Computed values

Task: estimate the HSE result for Y5IrSe4 [I4/mmm, #139].
Answer: computed band gap with spin-orbit coupling 0.00 eV